First-principles data

| Formula | Space group | Case | Method | Remark | Result |
|---|---|---|---|---|---|
| carbon | No. 227 | V$_{C}$–Si$_{C}$ complex, total magnetic moment 1 μB for q = -1 and 0 μB for q = -2 | DD-r²SCAN | - | (-/2-) CTL above the VBM 2.36 eV; (-/2-) CTL below the CBM 3.22 eV |
| vitreous InGaZnO$_{4}$ | - | reaction In-O + H2S → In-SH + H-O of one molecule with one In-O bond, attack at the In of one InO6 unit, on a typical 2.19 Å bond whose leaving O is shared by 4 In at 108°, 112° and 139° to it | rev-vdW-DF2 on r²SCAN+rVV10 geometries | the same calculation in r2SCAN+rVV10 missed its lab check on reaction energies; a learned potential made the glass; other bonds change too; the search is unsure in glasses with a metal; the attacked bond doesn't fully break | ΔE$_{r}$ with respect to the isolated gas molecule and the empty glass host (exothermic if < 0) 2.46 eV |
| cobalt | No. 194 | diffusion of interstitial helium, ferromagnetic, in the fastest direction, along [001] | r²SCAN + harmonic transition-state theory on rescaled RPBE geometries and vibrations | not checked against measurements; rough, as the barrier is comparable to kT; this functional tends to overestimate metals' moments; most of the impurity would be trapped at vacancies, so a measured diffusivity would be lower | log10 of the diffusion coefficient in m²/s at 100 °C -8.1; log10 of the diffusion coefficient in m²/s at 400 °C -7.7; log10 of the diffusion coefficient in m²/s at 800 °C -7.5; diffusion activation energy Q (from the slope of the Arrhenius plot at 400 °C) 0.07 eV; base-10 logarithm of the Arrhenius prefactor for diffusion in m²/s at 400 °C -7.2 |
| reaction Ru(CH3)Cp(CO)2* → RuCp(CO)2* + CH3* on Ru(0001) precovered with 10.1 O per nm² | - | surface cell area 1.59 nm² | r²SCAN+rVV10//rev-vdW-DF2 | the same calculation in rev-vdW-DF2 missed its lab check on clean surfaces' barriers; any barrier to entering the layer is left out | transition-state energy relative to the gas-phase reactant -0.33 eV |
| dissociation of adsorbed CH$_{2}$C into CHC* and H* on Al-terminated Ni$_{2}$Al$_{3}$(10$\bar{1}$1) | - | - | rev-vdW-DF2 | this method missed its lab check | barrier height from the adsorbed reactant to the transition state 1.58 eV |
| rhombohedral BaTiO3 | R3m | Ni on Ba's site | DFT-r2SCAN | this charge state isn't settled | shortest Ni–O bond length, q = 0 1.95 angstrom; Δr(Ni) from the lattice site, q = 0 1.20 angstrom |
| ZnO | P63mc | wurtzite structure, under a constant hydrostatic pressure of 8 GPa, in tension along [0001], other stresses relaxed, stress and strain counted from the hydrostatic state | DFT-r2SCAN | - | minimum eigenvalue of the acoustic tensor at 22.5% tensile strain 6.4 GPa |
| bare Cu(100) | - | C atom (in C2H6Al; bonded to 3 H and Al, and to Cu of the surface) of the adsorbed product of the step AlMe3 → AlMe2* + Me*, coverage 0.99 per nm² | RPBE ΔSCF on r²SCAN+rVV10 geometries | its lab check passed, but had no case like this; the product may have lower forms | C 1s binding energy (referenced to the Fermi level, calibrated to one measured line) 283.42 eV |
| hydroxylated monoclinic ZrO2(-111), with 4.5 bridging OH per nm² | - | reaction O-H* + O-ZrBr3* → (O)2ZrBr2* + HBr (later ligand exchange; following O-H* + ZrBr4 → O-ZrBr3* + HBr; the grafted Zr is bonded to two O and one OH of the surface), 1.33 nm² cell | HSE06-D3(BJ)//r²SCAN+rVV10 | not checked against measurements; may be largely strain | ΔE$_{des}$ of the gaseous product 0.64 eV |
| a shorted capacitor of polar (Pca21) Hf0.5Zr0.5O2 (001) between O-ended IrO2(100) electrodes | - | 8 cation planes thick, ordered alloy, rutile IrO2 strained to fit the film, abrupt single-domain model, polarization counted from cubic fluorite, with 1 O removed for each outermost cation at its top interface, polarized toward the top interface, at the interface that the polarization points away from | r²SCAN+rVV10 | not checked against measurements; some inner layers became tetragonal or distorted; an electrode reconstructed; the film reconstructed here | out-of-plane separation Δz between the film's outermost cations and the electrode's terminating plane 1.70 angstrom; interface-plane rumpling on the electrode side 0.35 angstrom; electrode Bader charge (half nearest the interface) -0.89 e/nm²; ⟨q$_{Bader}$⟩ of the film's outermost O atoms -1.09 e; furthest extent of the film's oxygen beyond its last cation layer towards the electrode 1.48 angstrom |
| H-substituted anatase TiO$_{2}$ (I41/amd) ([H] = 4.6×10²⁰ cm⁻³, 0.781% of O sites) | - | periodic dopants in the neutral charge state, lattice vectors of the r2SCAN-relaxed undoped host | DFT-r2SCAN | not checked against measurements | SOC correction to E$_{F}$ − E$_{C}$ in a rigid-band model of the pristine host at equal electron density 0.000 eV |
| 4H-SiC:V (P63mc, 1.56% of Si sites, [V] = 7.6×10²⁰ cm⁻³) | - | periodic neutral impurity centers of C$_{1h}$ symmetry, pseudo-cubic site with a first shell of 4 C, pristine r2SCAN lattice vectors, non-SOC calculation | HSE06 on r²SCAN geometries | not checked against measurements; another form is close in energy, and other methods may prefer it | theoretical mean energy of the lowest majority-spin impurity band in the gap above the valence band edge 0.29 eV; theoretical E$_{min}$(IB, majority spin) − E$_{VBM}$ for the lowest in-gap impurity band 0.27 eV; theoretical upper edge of the lowest majority-spin in-gap impurity band above the VBM 0.35 eV; occupation of the lowest majority-spin impurity-derived band between the VBM and CBM 100 %; V-projected weight of the lowest spin-majority gap impurity band 70 %; percentage of the lowest majority-spin in-gap impurity band on the neighbors of V 8 % |
| gaseous SbH2 | - | name: antimony dihydride | binary-encounter-Bethe (BEB) theory on G0W0 levels//ωB97X-D3(BJ) | not checked against measurements | position of the maximum in the electron ionisation cross-section 50 eV |
| isolated Zn adatom on H-terminated Si(100)-(2×1) (one H per dimer atom) | - | - | transition-state theory on r²SCAN+rVV10 | this method missed its lab check on barriers | single-path hopping rate in the most favorable direction at 25 °C 5.7e+09 s⁻¹; single-path hopping rate in the most favorable direction at 100 °C 2.5e+10 s⁻¹; single-path hopping rate in the most favorable direction at 250 °C 1.4e+11 s⁻¹; single-path hopping rate in the most favorable direction at 400 °C 3.6e+11 s⁻¹ |
| polar orthorhombic (Pca21) Hf0.5Zr0.5O2 | - | (101) film at +1% biaxial strain, one quasi-random Hf16Zr16O64 cell | r²SCAN+rVV10 | - | mean polar shift of the anions from ideal fluorite positions 0.278 angstrom; average in-plane stress (positive = tensile, negative = compressive) 3.6 GPa |
| hydroxylated α-cristobalite SiO$_{2}$(101) (single silanols, 4.9 OH/nm²) | - | band of the C-O stretch of CO bonded to Ru (the lower in wavenumber of 2 such; one mode per cell) at the reacting site after the step O-H* + RuCpEt(CO)2 → O-Ru(C5H5)(CO)2* + C2H6, cell area 1.6 nm² | rev-vdW-DF2 | not checked against measurements; the product may have lower forms | IR intensity per cell with the field normal to the surface 56 km/mol |